Li3Fe3TeO8 (R-3m) by r²SCAN+rVV10 → net spin moment 0.87 μB/atom